Simulation summary

Task: estimate the GGA-PBEsol result for an interstitial B atom at the CoSi(001) (B20) / Ru(0001) coincidence heterointerface (one impurity atom per 0.96 nm², near-coincidence match of 5:15 surface cells, in-plane rotation 11.6°, misfit accommodated by straining the ruthenium 2.5% and -1.4%) (remark: not checked against measurements; an idealized interface, with no sites tried inside the Ru; the interface was relaxed in a higher electronic state).
Answer: ground-state-site segregation energy from an interstitial site in bulk CoSi (negative if energetically favourable) -2.80 eV